Computed values

formula, space group, case, method, remark, result
monoclinic KICl₂, #15, "(0 0 1) face, film thickness 8.7 Å", PBEsol, -, surface energy 0.06 J/m²
tetragonal BeAg₂SnS₄, #82, -, PET-OMat-S (machine-learned potential), -, elastic constant C44 25.02 GPa; Poisson's ratio (Hill average) 0.344; longitudinal speed of sound in a polycrystal 4.404 km/s; transverse speed of sound in a polycrystal 2.149 km/s; elastic Debye temperature 258.1 K
triclinic HfSn₂S₂Te₃Se, #1, -, HSE06+D3(BJ), doubtful: it relaxed to a cell whose proportions differ from the given one's by over 8%, density of states within about 0.4 eV of the Fermi level 0.189 states/eV per atom
monoclinic Ta₂NbW₂Mo₄, #12, -, PBEsol, -, volume 16.1 Å³ per atom